ligand loss from Cu(acac)(CH3C(O)CHC(CH2)O)* to give Cu(acac)* and CH3C(O)CHC(CH2)O* on Cu(111), acac: acetylacetonate by RPBE//rev-vdW-DF2 (remark: this method puts whole depositions too far uphill) => reaction energy for separately adsorbed reactants and products -0.19 eV
a-SiO2 (4.1 OH/nm²), reaction [C4H9O3P]H* + Mo(NtBu)2(NMe2)2 → [C4H9O3P]Mo(NtBu)2(NMe2)* + HNMe2 (Mo(NtBu)2(NMe2)2 = bis(tert-butylimido)bis(dimethylamido)molybdenum) at a full inhibitor layer of butylphosphonic acid (bound by BuPO3H2 + OH* → PC4H10O3* + H2O; 3.4 per nm²), less one molecule per cell,, 1.45 nm² supercell by ωB97M-V//r²SCAN+rVV10 (remark: not checked against measurements; a chelated product may be lower; one patch of a glass that a learned potential made; the slab has a lower form) => ΔE_rxn (separated reactants → adsorbed products) -2.08 eV, reaction energy from the separated reactants to the separated products -0.76 eV
the reaction Al(N(CH3)2)2(Cp)* → Al(N(CH3)2)2* + (Cp)* on Al-terminated RuAl(100) by r²SCAN+rVV10//rev-vdW-DF2 (remark: this method puts whole depositions too far uphill) => reaction energy for separately adsorbed reactants and products 0.22 eV
reaction RhO(cod)* → RhO* + cod* on Rh(111), cod: 1,5-cyclooctadiene by RPBE//rev-vdW-DF2 (remark: this method puts whole depositions too far uphill) => reaction energy for separately adsorbed reactants and products 1.76 eV
α-Al2O3(0001) slab with a fluorinated surface holding 15.3 F per nm², ligand transfer F* + Hhfac → hfac* + HF, which hands hfac to a top Al atom (originally bonded to 3 O and 3 F), 1.37 nm² surface cell by r²SCAN+rVV10 (remark: not checked against measurements; the ligand ends on another atom) => reaction energy from the separated reactants to the separated products 1.83 eV
amorphous Si3N4 with 4.3 NH2 and 4.3 NH per nm², reaction Ru(PhEt)(Et-chd) → Ru(PhEt)* + Et-chd (Ru(PhEt)(Et-chd) = (1-ethyl-1,4-cyclohexadiene)(ethylbenzene)ruthenium), 1.16 nm² cell by rev-vdW-DF2//r²SCAN+rVV10 (remark: not checked against measurements; its edge-sharing tetrahedra may be unusually reactive; one patch of a glass that a learned potential made; the slab has a lower form) => ΔE_rxn (separated reactants → adsorbed products) 1.43 eV, reaction energy from the separated reactants to the separated products 1.90 eV, desorption energy of the gaseous by-product 0.47 eV
hydrogenated amorphous silicon carbonitride (SiCN:H) with 39% H (modelled as Si36N22C28H54), reaction Si-C + NH3 → Si-NH2 + H-C of one molecule with one Si-C bond, at one 1.89 Å bond picked for a low product, with the attacked Si bonded to 1 H, 1 N and 2 C, and the leaving C to 1 H and 3 Si at angles of 90°, 110° and 146° to the bond by r²SCAN on r²SCAN+rVV10 geometries (remark: the same calculation in r2SCAN+rVV10 missed its lab check on reaction energies; the glass is a bond-switching model) => ΔrE relative to the infinitely separated molecule and glass, negative if exoergic -1.38 eV
a-HfO2 (6.7 OH/nm²), reaction SiMe(NMe2)3 → SiMe(NMe2)2* + NMe2* (SiMe(NMe2)3 = tris(dimethylamino)(methyl)silane), 1.19 nm² supercell by optB88-vdW//r²SCAN+rVV10 (remark: not checked against measurements; one patch of a glass that a learned potential made; other bonds change too) => ΔE_rxn (separated reactants → adsorbed products) -1.00 eV
the reaction AlH(iPr-amd)* → AlH* + iPr-amd* on Al/Co-terminated CoAl(110), iPr-amd: N,N'-diisopropylacetamidinate by rev-vdW-DF2 (remark: this method puts whole depositions too far uphill) => reaction energy for separately adsorbed reactants and products 1.10 eV
bare GaN(10-10), etch step (*Cl)2(*N)GaCl → the surface without it + GaCl3(g) (GaCl3 leaving; once the site has reacted with 3 Cl2), 0.99 nm² cell by r²SCAN+rVV10 (remark: not checked against measurements; it's only for a move to another site) => reaction energy (to the adsorbed products, before desorption) -1.00 eV
*BHOCH(CH2N(CH3)2)(CH3) → *dmap + *BH step on nickel (111), dmap: 1-dimethylamino-2-propoxide by rev-vdW-DF2 (remark: not checked against measurements) => reaction energy for separately adsorbed reactants and products 0.60 eV
wurtzite CoO(0001) with 5.7 bridging OH per nm² (a model of cobalt's native oxide), reaction MoCl5 → MoCl5* (between the inhibitors) at a full inhibitor layer of acetic acid (bound by AcOH + OH* → C2H3O2* + H2O; 5.7 per nm²), less one molecule per cell,, 1.40 nm² cell by HSE06-D3(BJ)//r²SCAN+rVV10 (remark: not checked against measurements; its electronic state is in doubt) => ΔE_rxn (separated reactants → adsorbed products) -1.27 eV
reaction Al(N(CH3)2)2(CH3)* → Al(N(CH3)2)2* + CH3* on Al-terminated Al3Ta(110) by optB88-vdW//rev-vdW-DF2 (remark: this method puts whole depositions too far uphill) => reaction energy for separately adsorbed reactants and products 0.67 eV
SiCl2I2* ⟶ SiCl2I* + I* at the Si-terminated (011) facet of IrSi (lattice constants b < a < c) by optB88-vdW//rev-vdW-DF2 (remark: not checked against measurements) => reaction energy for separately adsorbed reactants and products -1.74 eV
bare Ru(0001) slab, reaction HfCl4 → HfCl3* + Cl* at a full inhibitor layer of 1-hexyne (bound by BuCCH → C6H9* + ½ H2; 6.3 per nm²), less one molecule per cell,, 1.57 nm² supercell by r²SCAN+rVV10 (remark: not checked against measurements) => ΔE_rxn (separated reactants → adsorbed products) 0.72 eV
GeO2 (amorphous), reaction Ge-O + H2O → Ge-OH + H-O of one molecule with one Ge-O bond, one site selected for a low-lying transition state and product, d(Ge–O) = 1.77 Å, ∠Ge–O–Ge = 114°, attacked Ge with 4 O neighbors, leaving O with 2 Ge by r²SCAN+rVV10 (remark: this method missed its lab check on reaction energies; a learned potential made the glass) => ΔrE relative to the infinitely separated molecule and glass, negative if exoergic -0.90 eV
dissociation of adsorbed RuH2(PF3)3 into adsorbed RuH2(PF3)2 and adsorbed PF3 on the Ru/Si-terminated (110) surface of CsCl-type RuSi by rev-vdW-DF2 (remark: this method puts whole depositions too far uphill) => reaction energy for separately adsorbed reactants and products -0.47 eV
O-terminated TiN(111) with 1 ML O on the sites of the next N layer and H on 1/3 of the O atoms, reaction OH* + BuPO3H2 → O2P(OH)Bu* + H2O (BuPO3H2 = butylphosphonic acid), 0.93 nm² supercell by RPBE//r²SCAN+rVV10 (remark: not checked against measurements) => reaction energy from the separated reactants to the separated products 0.62 eV
CH2CHCH(CH2)O(ads) → CH2CH(O)CHCH(ads) + H(ads) on the Mo(110) surface by r²SCAN+rVV10//rev-vdW-DF2 (remark: not checked against measurements) => reaction energy for separately adsorbed reactants and products -0.66 eV
the reaction SiHI3* → SiHI2* + I* on Si-terminated C54-TiSi2(111) by r²SCAN+rVV10//rev-vdW-DF2 (remark: not checked against measurements) => reaction energy for separately adsorbed reactants and products -1.07 eV
CH3CCH* → CH3CC* + H* on Al/Sc-terminated Al3Sc(111) by rev-vdW-DF2 (remark: not checked against measurements) => reaction energy for separately adsorbed reactants and products 0.34 eV
conversion of adsorbed Al(CH3)3 and adsorbed CuCl into adsorbed Al(CH3)3Cl and adsorbed Cu on Al-terminated θ-CuAl2(001) by rev-vdW-DF2 (remark: this method puts whole depositions too far uphill; the surface itself rearranges) => reaction energy for separately adsorbed reactants and products 0.16 eV
organosilicate glass (SiCOH) with one methyl group to each Si (modelled as Si22C22O33H66), reaction Si-CH3 + H2 → Si-H + CH4 of one molecule with one Si-CH3 bond, at one 1.85 Å bond picked for a low product, with the attacked Si bonded to 3 O and 1 C, and the leaving C to 3 H and 1 Si at angles of 110°, 110° and 113° to the bond by rev-vdW-DF2 on r²SCAN+rVV10 geometries (remark: the same calculation in r2SCAN+rVV10 missed its lab check on reaction energies; the glass is a bond-switching model) => final-state energy relative to the free reactant molecule and pristine glass (by-product in the gas phase, negative if exoergic) -0.15 eV
the reaction CH* → C* + H* on Mo/Si-terminated tetragonal MoSi2(110) by rev-vdW-DF2 (remark: not checked against measurements) => reaction energy for separately adsorbed reactants and products 0.88 eV